First-principles data

Q: What does r2SCAN give for the coincidence interface of Cu(111) with Al-terminated wurtzite AlN(0001) (13:9 lattice match, 13.9° rotation, strains of -2.2% and -2.2% in AlN) (remark: an idealized interface)?
A: The lowest formation energy of an interfacial Cu vacancy (against bulk Cu) is 1.12 eV and the lowest formation energy of an interfacial Cu interstitial (against bulk Cu) is 2.27 eV.

Task: estimate the r2SCAN result for the coincidence interface of Cu(111) with Ti-terminated TiN(111) (4:3 lattice match, 30° rotation, strains of -2.4% and -2.4% in TiN) (remark: an idealized interface).
Answer: lowest formation energy of an interfacial Cu vacancy (against bulk Cu) 0.99 eV and lowest formation energy of an interfacial Cu interstitial (against bulk Cu) 1.07 eV